DFT results

Compound & Symmetry & Functional & ρ_max/ρ_min over crystal directions & Phonon-limited resistivity along the most conductive direction at 300 K [micro-ohm cm] & Resistivity of a square wire of width 8 nm at 300 K [micro-ohm cm] & Drude relaxation time at 300 K [fs] & PBEsol plasma energy [eV] & ρ_ph(77 K) from Ziman's resistivity formula [micro-ohm cm] \\
\hline
antiperovskite InSc3N & Pm-3m, cubic & PBEsol & 1.00 & 19.54 & 44.4 & 28.4 & 2.97 & 1.46 \\